monoclinic ScTl2BiS4 in P2/m, substitutional Ge on the Bi site (GeBi), 1 in 4 by PBEsol → ΔE_sub 0.7 eV
orthorhombic Mg5Pt6Ni in Immm, neutral Ni on the Mg site (NiMg) (site 1 of 3), 36-atom cell, from the pure elements by r2SCAN (remark: doubtful: the cells may be in different spin or electronic states, so their differences needn't come from the stated change) → formation energy E_f 1.4 eV
delta-Pd2Al3 in P-3m1, Ca substituting for Pd, 1 in 18 by r2SCAN → density of states N(E) averaged over approximately E_F ± 0.4 eV 0.235 states/eV per atom
trigonal Sc3Ir2Co in P-3m1, (10-10)-oriented surface, 11.6 Å film by HSE06 → calculated band gap 0.0 eV
monoclinic ZrRu17 in C2/m, middle pair by TM (remark: doubtful: it includes the strain energy of another functional's geometry) → pair binding energy (negative = bound) -0.163 eV
InAl4P5 in I-4, (100) surface, 8.8 Å film by HSE06 → nearest-neighbor distance averaged over all atoms 2.303 Å, film thickness t from the outermost nuclear positions 8.667 Å, shortest interatomic distance 2.206 Å
Zr2CoGa3, slab cut parallel to the (10-10) plane, about 9 Å thick (on the ordered crystal's own axes), with Al for the outermost Ga by r2SCAN → workfunction 3.7 eV
MgCd3Te4 in Cm, Sb substituting for Te (site 3 of 4), 1 in 24 by r2SCAN → lattice parameter a 17.14 Å, b lattice parameter 4.597 Å, lattice parameter c 8.007 Å, avg. dopant–NN distance (4 neighbors) 2.771 Å, change in average atomic volume -0.066 %